Simulation summary

| formula | symmetry | case | method | remark | result |
|---|---|---|---|---|---|
| ScVGe4(110) slab | F222 | 6.6 Å film | DFT-PBE | - | average DOS within approximately ±0.2 eV of the Fermi level 0.602 states/eV per atom |
| hcp Ru | P63/mmc | (10-10) surface, 11.6 Å film | DFT-PBEsol | - | average DOS within approximately ±0.2 eV of the Fermi level 1.115 states/eV per atom |
| NiZnGaBi(11-20) slab | P3m1 | 8.1 Å film | RPBE | - | average DOS within approximately ±0.2 eV of the Fermi level 0.474 states/eV per atom |
| Ge | P63/mmc | - | WC | - | average DOS within approximately ±0.2 eV of the Fermi level 0.434 states/eV per atom; avg. Fermi velocity vF 12.64 10⁵ m/s |
| Au2AgSn | Cmcm | (010) surface, 10.2 Å film | DFT (r2SCAN) | doubtful | average DOS within approximately ±0.2 eV of the Fermi level 0.360 states/eV per atom |
| Ta(111) slab | Im-3m | 3.8 Å film | DFT-PBE | - | average DOS within approximately ±0.2 eV of the Fermi level 1.061 states/eV per atom |
| WGeSi(100) slab | C2/m | 12.4 Å film | DFT-PBEsol | - | average DOS within approximately ±0.2 eV of the Fermi level 0.458 states/eV per atom |
| MnP-type NiGe(001) slab | - | 8.6 Å film | DFT-PBEsol | - | average DOS within approximately ±0.2 eV of the Fermi level 0.491 states/eV per atom |
| ThWB4(010) slab | Cmmm | 9.6 Å film | DFT (r2SCAN) | - | average DOS within approximately ±0.2 eV of the Fermi level 0.368 states/eV per atom |
| TiNiGe2(100) slab | Pmn21 | 7.7 Å film | optB88-vdW | - | average DOS within approximately ±0.2 eV of the Fermi level 0.613 states/eV per atom |
| Be3Cu(001) slab | C2/m | 12.8 Å film | DFT-PBEsol | - | average DOS within approximately ±0.2 eV of the Fermi level 0.180 states/eV per atom |
| WMoO4 | Cmmm | - | DFT-PBEsol | - | average DOS within approximately ±0.2 eV of the Fermi level 0.290 states/eV per atom |
| TiZrN2(110) slab | P4/mmm | 6.6 Å film | r²SCAN+SOC | doubtful | average DOS within approximately ±0.2 eV of the Fermi level 0.432 states/eV per atom |
| HfTiN(010) slab | Cmmm | 15.1 Å film | DFT-PBE | - | average DOS within approximately ±0.2 eV of the Fermi level 0.772 states/eV per atom |
| Pt2GeSi | P21/m | - | revPBE | - | average DOS within approximately ±0.2 eV of the Fermi level 0.240 states/eV per atom |
| Fe2CoAl | P4/mmm | - | DFT-PBEsol | - | average DOS within approximately ±0.2 eV of the Fermi level 0.938 states/eV per atom; avg. Fermi velocity vF 2.415 10⁵ m/s; degree of spin polarisation around EF -60.17 %; largest single-site spin moment (m_max) 1.942 Bohr magnetons |
| Mg2Pb(10-10) slab | P-3m1 | 5.9 Å film | DFT (r2SCAN) | - | average DOS within approximately ±0.2 eV of the Fermi level 0.349 states/eV per atom |
| Ni2AuSn | - | (110)-oriented film, about 9 Å thick | DFT-PBEsol | - | average DOS within approximately ±0.2 eV of the Fermi level 0.633 states/eV per atom |
| ScZr2C3 | I4/mmm | - | DFT-PBE | - | average DOS within approximately ±0.2 eV of the Fermi level 0.340 states/eV per atom |
| CoCuAl2(110) slab | P4/mmm | 4.0 Å film | DFT (LDA) | - | average DOS within approximately ±0.2 eV of the Fermi level 0.818 states/eV per atom; degree of spin polarisation around EF -13.52 %; largest single-site spin moment (m_max) 0.302 Bohr magnetons |
| TiSi | - | (100)-oriented film, about 13 Å thick | DFT-PBE | - | average DOS within approximately ±0.2 eV of the Fermi level 0.528 states/eV per atom |
| fcc Ca(110) slab | - | 11.7 Å film | DFT-PBE | - | average DOS within approximately ±0.2 eV of the Fermi level 1.471 states/eV per atom |
| Ag3Al4(100) slab | C2/m | 17.2 Å film | DFT-PBEsol | - | average DOS within approximately ±0.2 eV of the Fermi level 0.408 states/eV per atom |
| AuTl2 | I4/mcm | (101) surface, 6.7 Å film | DFT-PBE | - | average DOS within approximately ±0.2 eV of the Fermi level 0.460 states/eV per atom |
| WMoIn2As2(100) slab | C2/m | 9.3 Å film | DFT-PBEsol | - | average DOS within approximately ±0.2 eV of the Fermi level 0.743 states/eV per atom |
| CuZnO2 | Pmma | - | PBEsol+D3(BJ) | - | average DOS within approximately ±0.2 eV of the Fermi level 0.349 states/eV per atom |
| HfTi5N6(100) slab | C2/m | 13.6 Å film | DFT-PBEsol | - | average DOS within approximately ±0.2 eV of the Fermi level 0.411 states/eV per atom |
| MnFe2Co | P4mm | - | DFT-PBEsol | - | average DOS within approximately ±0.2 eV of the Fermi level 0.770 states/eV per atom; avg. Fermi velocity vF 2.296 10⁵ m/s; degree of spin polarisation around EF 48.96 %; largest single-site spin moment (m_max) 2.546 Bohr magnetons |
| TiIrO4 | P21/c | (010) surface, 6.9 Å film | PW91 | - | average DOS within approximately ±0.2 eV of the Fermi level 0.535 states/eV per atom |
| Ni(001) slab | - | 8.7 Å film | revPBE | - | average DOS within approximately ±0.2 eV of the Fermi level 1.655 states/eV per atom; degree of spin polarisation around EF -80.71 %; largest single-site spin moment (m_max) 0.776 Bohr magnetons |
| rock-salt TaC | - | - | MS2 | - | average DOS within approximately ±0.2 eV of the Fermi level 0.306 states/eV per atom; avg. Fermi velocity vF 9.841 10⁵ m/s |
| Zr3CN2 | P-3m1 | (10-10) surface, 8.5 Å film | DFT (LDA) | - | average DOS within approximately ±0.2 eV of the Fermi level 0.345 states/eV per atom |